Calculated properties

Compound & System & Theory & Remark & Mean effective coordination number of Al & Mean bond length of Al [Å] & Mean Bader charge of Al [e] & Shortest distance from Al to Al [Å] & Shortest distance from Al to O vacancy [Å] & Mean change in the bond vectors far from the dopants [Å] \\
\hline
free-standing ZrO2 slab (parent phase: monoclinic P21/c, orientation: (111), cation layers: 6) & bare, doped with 2 Al for Zr and 1 O vacancy per 49 Å² cell, dopants in the middle layers & r2SCAN+rVV10 & not checked against measurements & 4.9 & 1.879 & 2.50 & 2.88 & 2.31 & 0.05 \\
Pca2_1 HfO2 (111) slab in vacuum (6 cation layers) & polar axis c, with 1 × (OH⁻ added on the positive face and H⁺ added on the negative face), doped with 2 Al for Hf and 1 O vacancy per 45 Å² cell, dopants in the outermost cation layer at the polarization's positive face & r2SCAN+rVV10 & not checked against measurements; includes a lasting rearrangement of the host & 3.9 & 1.798 & 2.48 & 2.96 & 3.28 & 0.00 \\